First-principles data

formula  symmetry  system  theory  remark  defect formation energy [eV]
monoclinic MgNiP$_{2}$O$_{7}$  C2, No. 5  neutral O vacancy defect (site 3 of 4), 33-atom host supercell, chemical potentials taken from the elemental phases  DFT (PBEsol)  -  4.13
Rh₆MnNb  #123  Rh_Mn[0], 32-atom host supercell, chemical potentials taken from the elemental phases  r2SCAN+rVV10  doubtful: it includes the strain energy of another functional's geometry  1.15
Mo2V2Se7Te  Cm  neutral Se vacancy (site 6 of 7), 24-atom cell, from the pure elements  vdW-DF2  doubtful: it includes the strain energy of another functional's geometry  1.63
rhombohedral MgCd$_{6}$Se$_{6}$Te  R3m, No. 160  neutral Cd vacancy defect (site 4 of 6), 42-atom host supercell, chemical potentials taken from the elemental phases  PET-MAD-S 1.6+D3(BJ) (machine-learned potential)  -  3.42
tetragonal Ir$_{3}$NiSi$_{2}$  P$\bar{4}$m2, No. 115  neutral Ir-on-Si antisite defect, 24-atom host supercell, chemical potentials taken from the elemental phases  HSE06 hybrid DFT  doubtful: it includes the strain energy of another functional's geometry  4.04
hexagonal Ti$_{4}$N$_{2}$PSb  P$\bar{6}$m2, No. 187  neutral Ti-on-Sb antisite defect, 32-atom host supercell, chemical potentials taken from the elemental phases  r2SCAN meta-GGA  -  0.43
hexagonal Zr$_{4}$GaPN$_{2}$  P$\bar{6}$m2, No. 187  neutral Ga-on-N antisite defect, 32-atom host supercell, chemical potentials taken from the elemental phases  HSE06 hybrid DFT  doubtful: it includes the strain energy of another functional's geometry  5.03
PbSn3Se4  Cmmm  neutral O interstitial, 32-atom cell, from the pure elements  r2SCAN meta-GGA  -  -0.91
monoclinic CoAg$_{2}$CuSn$_{4}$  P2/m, No. 10  neutral Co-on-Ag antisite defect (next to 2 Co and 6 Sn), 32-atom host supercell, chemical potentials taken from the elemental phases  r2SCAN meta-GGA  -  0.26
cubic ZrTi$_{3}$N  Pm$\bar{3}$m, No. 221  neutral Zr-on-Ti antisite defect, 40-atom host supercell, chemical potentials taken from the elemental phases  SevenNet-l3i5 (machine-learned potential)  -  0.35
trigonal CaH$_{12}$O$_{6}$Cl$_{2}$  P321, No. 150  neutral O vacancy defect (4-fold site), 42-atom host supercell, chemical potentials taken from the elemental phases  r2SCAN meta-GGA  -  3.52
Ta4InC2As  P-6m2  neutral As vacancy, 32-atom cell, from the pure elements  r2SCAN meta-GGA  -  2.18
orthorhombic Sb$_{2}$SeTe$_{2}$  Pnma, No. 62  neutral Sb-on-Se antisite defect, 40-atom host supercell, chemical potentials taken from the elemental phases  r2SCAN meta-GGA  doubtful: it includes the strain energy of another functional's geometry  1.56
orthorhombic HfTi$_{2}$SiO$_{8}$  Cmm2, No. 35  neutral Ti-on-Hf antisite defect, 48-atom host supercell, chemical potentials taken from the elemental phases  LAK  doubtful: it includes the strain energy of another functional's geometry  1.10
hexagonal CeCuGe  P6$_{3}$/mmc, No. 194  neutral Ce vacancy defect, 24-atom host supercell, chemical potentials taken from the elemental phases  SevenNet-0 (machine-learned potential)  -  2.69
trigonal VCl$_{3}$  P$\bar{3}$1m, No. 162  neutral interstitial Cu atom, V-rich limit, 24-atom supercell  PET-OMat-S+D3(BJ) (machine-learned potential)  -  0.42
HfFeRhIn  F-43m  neutral Hf-on-Fe antisite, 32-atom cell, from the pure elements  DFT (PBEsol)  -  1.69
Cd4HgZnTe6  R3  neutral Hg-on-Te antisite (next to 3 Cd and 1 Zn), 24-atom cell, from the pure elements  r2SCAN+SOC  doubtful: it includes the strain energy of another functional's geometry  2.62
tetragonal TiNb$_{2}$Ru$_{6}$Al$_{3}$  I4/mmm, No. 139  neutral Ru vacancy defect (next to 4 Al and 4 Nb), 24-atom host supercell, chemical potentials taken from the elemental phases  WC  doubtful: it includes the strain energy of another functional's geometry  2.29
ZnCrAlS4  Imma  neutral Cr-on-Al antisite, 28-atom cell, from the pure elements  HSE06 hybrid DFT  doubtful: it includes the strain energy of another functional's geometry  0.35
HfV3C4  R-3m  neutral Hf-on-V antisite (site 2 of 2), 32-atom cell, from the pure elements  MS-PBEl  doubtful: it includes the strain energy of another functional's geometry  -0.50
Hf4BC3  Pm-3m  neutral Hf vacancy (next to 6 C), 32-atom cell, from the pure elements  MACE-MPA-0 (machine-learned potential)  -  7.93
Au4In5Sn3  Fmm2  neutral In vacancy (site 1 of 3), 24-atom cell, from the pure elements  TPSS  doubtful: it includes the strain energy of another functional's geometry  0.73
Ba4BiTeO  P21/m  neutral Ba vacancy (14-fold site), 28-atom cell, from the pure elements  rev-vdW-DF2  doubtful: it includes the strain energy of another functional's geometry  0.13
trigonal LaCuCdAs$_{2}$  P3m1, No. 156  neutral As vacancy defect (4-fold site), 45-atom host supercell, chemical potentials taken from the elemental phases  r2SCAN+SOC  doubtful: it includes the strain energy of another functional's geometry  2.76
monoclinic Sn$_{2}$Ge$_{3}$Si$_{7}$  Pm, No. 6  neutral Ge vacancy defect (site 3 of 3), 24-atom host supercell, chemical potentials taken from the elemental phases  PBEsol+SOC  doubtful: it includes the strain energy of another functional's geometry  2.06
monoclinic Mg$_{3}$Zn$_{3}$S$_{5}$Se  Cm, No. 8  neutral Zn vacancy defect (site 1 of 2), 36-atom host supercell, chemical potentials taken from the elemental phases  SCAN  doubtful: it includes the strain energy of another functional's geometry  4.68
tetragonal Hf$_{4}$NbC$_{4}$  I4/m, No. 87  neutral C vacancy defect, 36-atom host supercell, chemical potentials taken from the elemental phases  r2SCAN+D3(BJ)-ATM  doubtful: it includes the strain energy of another functional's geometry  2.28
cubic Sr$_{2}$ZrAlO$_{6}$  Fm$\bar{3}$m, No. 225  neutral O vacancy defect, 30-atom host supercell, chemical potentials taken from the elemental phases  MACE-MPA-0 (machine-learned potential)  -  -0.02
tetragonal W$_{2}$RuB$_{2}$  P4/mbm, No. 127  neutral B vacancy defect, 30-atom host supercell, chemical potentials taken from the elemental phases  PET-OMat-S (machine-learned potential)  -  1.92
hexagonal Sr$_{7}$Au$_{3}$  P6$_{3}$mc, No. 186  neutral Sr vacancy defect (site 2 of 3), Sr-rich limit, 40-atom supercell  DFT (PBEsol)  -  1.67
orthorhombic Sc$_{6}$Ru$_{5}$Co  Immm, No. 71  neutral Co-on-Ru antisite defect (site 2 of 3), 24-atom host supercell, chemical potentials taken from the elemental phases  SevenNet-l3i5 (machine-learned potential)  -  0.17